crystal; symmetry; system; method; remark; enthalpy of formation [eV atom⁻¹]
CuAu3Pd2SbSi3; Pm, #6; -; GGA-PBE; doubtful: it includes the strain energy of another functional's geometry; -0.03
2H-TaS2; P63/mmc, #194; 2D slab, 1 layer thick; PBE+D3(BJ); -; -1.06